DFT results

Q: What does GW (G₀W₀@LDA) give for zincblende ZnS?
A: The calculated band gap is 3.2 eV.
As measured, it has a band gap of 3.6 eV (sphalerite).

Task: estimate the GGA-PBEsol result for Al3P2As in P3m1, no. 156.
Answer: frequency of the lowest Γ-point optical mode (negative values denote imaginary frequencies) 75.04 cm-1

Q: What does revTPSS give for TaMoCN in P3m1?
A: The DOS near E_F (about ±0.2 eV) is 0.265 states/eV per atom and the average band velocity magnitude at E_F is 3.650 10⁵ m/s.

Task: estimate the LDA result for LaLiSb2O7 in I-4m2, no. 119 (-1.5% biaxial strain in the (001) plane).
Answer: E_strain 3.432 meV atom⁻¹ and mean biaxial stress (tension positive) -2.585 GPa

Q: What does GGA-PBE give for Al3BP4 in Cm, no. 8?
A: The harmonic average of the effective mass of holes over crystal directions is 0.396 mₑ.

Q: What does GGA-PBEsol give for Ni4CoSi10 in Immm, no. 71 (-3% biaxial strain in the (100) plane)?
A: The lattice parameter a is 3.901 Å, the unit-cell edge length b is 5.180 Å, the c lattice constant is 18.43 Å, the volumetric mass density is 5.125 g/cm^3, the mean distance to the closest neighbouring atom is 2.261 Å and the minimum first-shell distance around Ni is 2.260 Å.

Q: What does GGA-PBE give for BiSbO4 in I4_1/a, no. 88 (at 5 GPa)?
A: The (V − V_0)/V_0 is -4.035 %.

Q: What does PBE+D3(BJ) give for MoWS2Se2 in P3m1, no. 156 (-1% biaxial strain in the (0001) plane)?
A: The volume per atom is 18 Å³/atom.

Q: What does r²SCAN give for spinel Fe2ZnO4?
A: The magnetization M is 0.0 μB/atom.

Q: What does GGA-PBEsol give for HgSTe4 in Pmmn, no. 59?
A: The volume per atom is 30 Å³/atom.

Task: estimate the PET-MAD-S 1.6 (machine-learned potential) result for hexagonal GaP.
Answer: frequency of the lowest Γ-point optical mode (negative values denote imaginary frequencies) 81.73 cm-1

Q: What does LAK give for GeSi2C2Sn in Imm2, no. 44 (at 9 GPa)?
A: The volume per atom is 15 Å³/atom.

Task: estimate the GGA-PBE result for Hf4Co4Si7 in I4/mmm, no. 139 (+3% biaxial strain in the (001) plane).
Answer: DOS near E_F (about ±0.4 eV) 0.480 states/eV per atom, E_strain 31.04 meV atom⁻¹ and mean biaxial stress (tension positive) 11.46 GPa

Q: What does GGA-PBE give for D022 Al3V?
A: The lattice parameter a is 3.768 Å, the c lattice constant is 8.313 Å, the volumetric mass density is 3.712 g/cm^3 and the mean distance to the closest neighbouring atom is 2.664 Å.
Experiment gives it a = 3.78, c = 8.33 Å (D0_22).

Q: What does r²SCAN give for Mo2W in P-3m1, no. 164 (-0.5% biaxial strain in the (0001) plane)?
A: The lattice parameter a is 4.449 Å, the c lattice constant is 2.749 Å, the volumetric mass density is 13.24 g/cm^3, the mean distance to the closest neighbouring atom is 2.725 Å, the minimum first-shell distance around W is 2.729 Å and the maximum first-shell W–neighbour separation r_max is 2.749 Å.

Q: What does r²SCAN give for ordered Si0.5Ge0.5 in Amm2, no. 38?
A: The calculated band gap is 0.7 eV.
Experimentally, Si0.5Ge0.5 (alloy, amorphous) has an optical gap of 1.43 eV (film, hydrogenated a-Si,Ge:H, about 50 at.% Ge, magnetron sputtered, Tauc plot).

Task: estimate the GGA-PBEsol result for GaIn2As3 in P3m1, no. 156 (+4.5% biaxial strain in the (0001) plane).
Answer: volume per atom 28 Å³/atom

Task: estimate the SevenNet-l3i5 (machine-learned potential) result for Hf2SrBaO6 in Fm-3m, no. 225.
Answer: volume per atom 15 Å³/atom

Task: estimate the SevenNet-l3i5+D3(BJ) (machine-learned potential) result for TiHfSr2O6 in I4/m, no. 87.
Answer: frequency of the lowest Γ-point optical mode (negative values denote imaginary frequencies) -38.22 cm-1

Task: estimate the HSE06@PBE result for Li4GeCO6 in C2, no. 5.
Answer: calculated band gap 6.3 eV

Task: estimate the GGA-PBE result for ordered HgTe0.5S0.5 in P-4m2, no. 115.
Answer: volumetric mass density 7.330 g/cm^3, mean distance to the closest neighbouring atom 2.698 Å, lattice parameter a 4.484 Å, c lattice constant 6.321 Å and average distance from the Hg site to its 4 nearest neighbors 2.746 Å

Q: What does WC give for CuAl in R-3m, no. 166 (on the lattice of NiCu)?
A: The DOS near E_F (about ±0.2 eV) is 0.304 states/eV per atom and the average band velocity magnitude at E_F is 7.265 10⁵ m/s.

Q: What does PET-OMat-S (machine-learned potential) give for La5Si5I3 in C2/m, no. 12 (-1% biaxial strain in the (001) plane)?
A: The volume per atom is 29 Å³/atom.

Task: estimate the GGA-PBE result for a two-dimensional crystal of ordered Zn0.5Hg0.5Br2 (+3.6% biaxial strain in its plane) (remark: doubtful).
Answer: harmonic average of the effective mass of holes over crystal directions 1.114 mₑ